Computed values

Nb (niobium), (111) surface plane, film thickness 10.5 Å | DFT-PBEsol | electron work function: 3.92 eV [measured: work function = 4.36 eV (bcc, single crystal, (111) face)]
Cs2Na2SiO4 (space group P-1, No. 2) | DFT-PBEsol | conduction-band effective mass: 0.41 mₑ
Li-Mg-Pt-Ni compound Li2Mg4PtNi (space group R-3m, No. 166), neutral antisite Mg on the Pt sublattice (Mg_Pt), 32-atom host supercell | DFT-PBE | average outward displacement of the defect's nearest neighbors: 0.144 Å | maximum atomic displacement in the host lattice: 0.145 Å
Hf3ZrS6Se2 (space group Cm, No. 8), Br atom occupying a S lattice site (Br_S) (site 5 of 6), 1 out of 12 | PBE+D3(BJ) | lattice parameter a: 24.39 Å | lattice parameter b: 3.634 Å | c-axis lattice parameter: 6.284 Å | doped-site bond distance d_avg, averaged over the 3 nearest neighbours: 2.767 Å | atomic volume change ΔΩ/Ω_0: 0.370 %
Si6GeCSn4 (space group Pm, No. 6), Al atom occupying a Si lattice site (Al_Si) (site 2 of 6), with 8.33% aluminum | DFT-r2SCAN (remark: doubtful) | electronic density of states near the Fermi level (within about 0.4 eV): 0.148 states/eV per atom
cobalt palladium silicide CoPdSi2 (space group P2_1, No. 4), (001) surface plane, film thickness 4.6 Å | DFT-PBEsol | mean nearest-neighbour (NN) spacing: 2.327 Å | vertical distance between the film's topmost and bottommost nuclei: 2.950 Å | shortest interatomic contact: 2.289 Å
LiNiP2O7 (space group C2), neutral O vacancy (site 4 of 4), 33-atom cell, from the pure elements | DFT-PBEsol | defect formation enthalpy ΔH_f: 1.51 eV
scandium aluminate perovskite(001) surface, film thickness 9.9 Å | MS2 (remark: doubtful: it includes the strain energy of another functional's geometry) | E_surf: 1.94 J/m2
ordered CaSn0.5Ge0.5, (010) thin film, ca. 9 Å thick, in the ordered crystal's own setting | DFT-HSE06 (remark: doubtful: this k-mesh is coarse for a metal) | electron work function: 3.48 eV
strontium titanium tin oxide Sr2TiSnO6 (space group Fm-3m, No. 225) | DFT-r2SCAN (remark: doubtful: it includes the strain energy of another functional's geometry) | formation energy per atom: -3.00 eV atom⁻¹
ordered WGe0.75Si1.25 (space group Cm, No. 8), Mo atom occupying a W lattice site (Mo_W) (site 2 of 4), 1 out of 12 | DFT-PBEsol | lattice parameter a: 8.585 Å | lattice parameter b: 3.240 Å | c-axis lattice parameter: 12.57 Å | doped-site bond distance d_avg, averaged over the 10 nearest neighbours: 2.654 Å | atomic volume change ΔΩ/Ω_0: -0.049 %
gallium aluminum nitride GaAl2N3 (space group Cm, No. 8), neutral Al vacancy defect (Vac_Al) (site 4 of 4), 36-atom host supercell | DFT (LDA) | total spin magnetic moment of the cell: 2.999 μB | highest spin moment of any atom: 0.624 μB
Ti2AlN MAX phase(11-20) surface, film thickness 7.5 Å | DFT (LDA) (remark: doubtful: it includes the strain energy of another functional's geometry) | E_surf: 2.61 J/m2
ordered GaAs0.5Sb0.5(11-20) surface (space group P3m1, No. 156), film thickness 8.4 Å | r²SCAN+D3(BJ)-ATM | E_surf: 0.58 J/m2
corundum-type indium sulfide, Ge atom occupying an In lattice site (Ge_In), 1 out of 12 | SevenNet-0 (machine-learned potential) | energy of substitution: 0.99 eV
LiCaGaAs2 (space group P3m1), (11-20) surface, 4.2 Å film | PET-MAD-S 1.6 (machine-learned potential) | E_surf: 0.60 J/m2
cesium silver fluoride CsAgF3 (space group I4/mcm, No. 140), Ba atom occupying a Cs lattice site (Ba_Cs), 1 out of 6 | BLYP (remark: doubtful: it includes the strain energy of another functional's geometry) | energy of substitution: -4.43 eV
MoSe2 (molybdenum diselenide), vanadium atom occupying a Mo lattice site in a sheet, with 14.3% vanadium | DFT-PBEsol (remark: doubtful: the moment doesn't fit the electron count, so bands are partly filled on this k-mesh) | total spin magnetic moment of the cell: 0.555 μB | highest spin moment of any atom: 0.195 μB
HfSn2Se6 (space group C2/m) | PET-OMat-S+D3(BJ) (machine-learned potential) | Voigt–Reuss–Hill shear modulus: 18.47 GPa | Young's modulus (Voigt–Reuss–Hill average): 47.41 GPa
orthorhombic ZnSb (space group Pbca), (010) surface, 3.8 Å film | WC | conduction band minimum below the vacuum level: 3.52 eV
Ge2CO2 (space group I-4m2, No. 119), free-standing 2D crystal, 1 ML | PBE+D3(BJ) | cleaving energy: 0.37 J/m2
aluminum indium oxide AlInO3 (space group R3c, No. 161), (11-20) surface plane, film thickness 10.3 Å | WC | calculated direct gap E_g,dir: 1.841 eV
CuPt-ordered InP0.5As0.5 (space group R3m, No. 160) | DFT-HSE06 | calculated largest gap near E_F: 0.926 eV | calculated gap between the highest occupied and lowest unoccupied levels: 0.926 eV
indium gallium oxide InGaO3 (space group R-3, No. 148), (0001) surface plane, film thickness 4.7 Å | HSE06@PBE | calculated direct gap E_g,dir: 2.958 eV [measured: bulk InGaO3 (β-Ga2O3 type, C2/m): band gap = 3.3 eV (approximate)]
MgCdCr4Se8 (space group F-43m) | DFT-PBEsol | harmonic mean of the directional hole effective masses: 1.631 mₑ | highest spin moment of any atom: 2.823 μB | ΔE_mix vs. Fd-3m CdCr2Se4 and Fd-3m MgCr2Se4: -0.173 meV per atom
Ni3C (space group R-3c), (10-10) surface, 6.5 Å film | DFT (LDA) | electron work function: 4.71 eV
TiCrN2 (space group P4/mmm), (110) surface, 6.2 Å film | DFT-HSE06 | net spin moment: 0.77 Bohr magnetons per atom
ordered Hf0.75Ti0.25C (space group C2/m, No. 12), neutral antisite Hf on the Ti sublattice (Hf_Ti), 32-atom host supercell | DFT-PBE | electronic density of states near the Fermi level (within about 0.4 eV): 0.144 states/eV per atom
Fe-Co-Pd-Ni compound Fe3CoPdNi (space group Amm2, No. 38), (010) surface plane, film thickness 7.3 Å | DFT-PBEsol | calculated E_gap: 0.00 eV
MnSe2 (manganese diselenide) (space group Pa-3, No. 205) | DFT-PBEsol (remark: not the ground state) | cell volume per atom: 16.2 Å^3/atom
zinc blende gallium nitride(110) surface, film thickness 11.1 Å | PBE+D3(BJ) (remark: doubtful: it includes the strain energy of another functional's geometry) | E_surf: 2.13 J/m2
ordered In0.5Al0.5N (space group P3m1, No. 156), C atom occupying a N lattice site (C_N) (site 5 of 6), with 5.56% carbon | DFT-PBEsol (remark: doubtful) | total spin magnetic moment of the cell: 0.120 μB | highest spin moment of any atom: 0.036 μB